Calculated properties

With MACE-MPA-0 (machine-learned potential), we obtain for Rh4Co5(110) (space group I4/mmm) (film 10.8 angstroms in thickness) a γ_surf of 2.04 J m-2.
With DFT (r2SCAN), we obtain for the (0001) surface of Fe2Co3 (space group R-3m) (10.1 Å film) (remark: not the ground state; doubtful: it includes the strain energy of another functional's geometry) a γ_surf of 2.50 J m-2.
With DFT (r2SCAN), we obtain for ScInN2(11-20) (space group P3m1) (film 3.6 angstroms in thickness) a γ_surf of 1.48 J m-2.
With r2SCAN+SOC, we obtain for Ta2VRu5(100) (space group Pbam) (film 13.3 angstroms in thickness) (remark: doubtful: it includes the strain energy of another functional's geometry) a γ_surf of 3.12 J m-2.
With hybrid DFT (HSE06), we obtain for Ruddlesden-Popper Ba2ZrO4(100) (film 10.4 angstroms in thickness) a γ_surf of 0.90 J m-2.
Calculations on SrGeF6(11-20) (space group R-3m) (film 3.6 angstroms in thickness) with DFT (LDA) (remark: doubtful: it includes the strain energy of another functional's geometry) yield a γ_surf of 0.35 J m-2.
With DFT (PBEsol), we obtain for Co3Al4(0001) (space group R-3m) (film 12.8 angstroms in thickness) a γ_surf of 1.86 J m-2.
Calculations on the (100) surface of Ga2Sn2Bi (space group P4/mbm) (8.6 Å film) with hybrid DFT (HSE06) (remark: doubtful: it includes the strain energy of another functional's geometry) yield a γ_surf of 0.38 J m-2.
Calculations on Ba2HfO4(001) (space group I4/mmm) (film 20.0 angstroms in thickness) with r2SCAN+D3(BJ) yield a γ_surf of 0.74 J m-2.
Calculations on the (11-20) surface of YCo2Zn (space group R3m) (8.0 Å film) with hybrid DFT (HSE06) (remark: doubtful: it includes the strain energy of another functional's geometry) yield a γ_surf of 1.47 J m-2.
With DFT (PBEsol), we obtain for FeCo3Pd2(11-20) (space group P3m1) (film 6.5 angstroms in thickness) a γ_surf of 2.22 J m-2.
Calculations on Ge4SeTe3(010) (space group P2/c) (film 16.5 angstroms in thickness) with PET-OMat-S (machine-learned potential) yield a γ_surf of 0.15 J m-2.
Calculations on YSc4AlN6(100) (space group C2/m) (film 4.7 angstroms in thickness) with PET-OMat-S+D3(BJ) (machine-learned potential) (remark: doubtful: the cell's symmetry or starting geometry may have kept it from a lower structure) yield a γ_surf of 3.35 J m-2.
With HISS, we obtain for ZrGa2Al(100) (space group I-4m2) (film 7.7 angstroms in thickness) (remark: doubtful: it includes the strain energy of another functional's geometry) a γ_surf of 1.75 J m-2.
Calculations on Ti2Ni2Zn3(10-11) (space group R-3m) (film 10.7 angstroms in thickness) with MACE-MPA-0 (machine-learned potential) yield a γ_surf of 1.86 J m-2.
Calculations on CaCl2(101) (space group P42/mnm) (film 6.9 angstroms in thickness) with r2SCAN+D3(BJ) yield a γ_surf of 0.41 J m-2.
With DFT (r2SCAN), we obtain for Ti3FeRh2(110) (space group P4/mmm) (film 6.2 angstroms in thickness) a γ_surf of 2.26 J m-2.
With HSEsol, we obtain for BaPd2InGe(100) (space group P4/nmm) (film 9.0 angstroms in thickness) (remark: doubtful: it includes the strain energy of another functional's geometry) a γ_surf of 0.85 J m-2.
With WC, we obtain for AgTeSe4(110) (space group P2/c) (film 7.9 angstroms in thickness) (remark: doubtful: it includes the strain energy of another functional's geometry) a γ_surf of 0.14 J m-2.
Calculations on the (100) surface of TaAu5 (space group C2/m) (17.9 Å film) with DFT (LDA) (remark: doubtful: it includes the strain energy of another functional's geometry) yield a γ_surf of 1.49 J m-2.
With DFT (PBEsol), we obtain for Cr3B2(101) (space group P4/mbm) (film 7.6 angstroms in thickness) (remark: doubtful: the cells may be in different spin or electronic states, so their differences needn't come from the stated change) a γ_surf of 4.07 J m-2.
With r2SCAN+rVV10, we obtain for RhGaSb(110) (space group F-43m) (film 10.8 angstroms in thickness) (remark: doubtful: it includes the strain energy of another functional's geometry) a γ_surf of 1.14 J m-2.
With mBEEF, we obtain for the (100) surface of SrCoSi (space group P4/nmm) (9.7 Å film) (remark: doubtful: it includes the strain energy of another functional's geometry) a γ_surf of 1.14 J m-2.
With DFT (r2SCAN), we obtain for WSTe(001) (space group F-43m) (film 15.2 angstroms in thickness) a γ_surf of 0.42 J m-2.
Calculations on LaC8(10-11) (space group P6/mmm) (film 9.5 angstroms in thickness) with DFT (PBEsol) yield a γ_surf of 1.75 J m-2.
With MS-B86bl, we obtain for Sc5SiS4(110) (space group I4/m) (film 11.6 angstroms in thickness) (remark: doubtful: it includes the strain energy of another functional's geometry) a γ_surf of 0.75 J m-2.
With vdW-DF2, we obtain for Ta2NbAsP2(110) (space group Amm2) (film 9.5 angstroms in thickness) (remark: doubtful: it includes the strain energy of another functional's geometry) a γ_surf of 2.04 J m-2.
Measurements on Cu0.8Au0.2 (alloy) find a mean surface energy of 1.16 J/m² (1123 K). Calculations on AuCu4(110) (space group I4/mmm) (film 5.8 angstroms in thickness) with DFT (LDA) (remark: doubtful: it includes the strain energy of another functional's geometry) yield a γ_surf of 1.78 J m-2.
With DFT (PBEsol), we obtain for Co2Hf3Ge4(010) (space group C2/m) (film 6.0 angstroms in thickness) a γ_surf of 1.85 J m-2.
Calculations on Ca2HfIr3(10-10) (space group P63/mmc) (film 9.8 angstroms in thickness) with DFT (PBEsol) yield a γ_surf of 1.52 J m-2.
Calculations on MgHfIr2(110) (space group P4/mmm) (film 6.8 angstroms in thickness) with PET-MAD-S 1.6 (machine-learned potential) yield a γ_surf of 2.16 J m-2.
With HSEsol, we obtain for HfMoSi(10-10) (space group P-62m) (film 18.2 angstroms in thickness) (remark: doubtful: it includes the strain energy of another functional's geometry) a γ_surf of 2.68 J m-2.